DFT results

At the ωB97X-D3(BJ) level, the oxidative addition Ru(CO)3(g) + CH3OH(g) → RuH(CH3O)(CO)3(g) shows a Hirshfeld charge on the Ru in the first reactant of 0.20 e, a O-H distance (reacting bond in the second reactant) of 0.96 Å, a O-H Mayer bond order (reacting bond in the second reactant) of 0.98 and a Hirshfeld charge on the O in the second reactant of -0.26 e.